First-principles data

Compound, Symmetry, System, Functional, Computed band gap E_g [eV]
Na3BrI2, No. 8, "ordered, space group P1", LDA, 3.3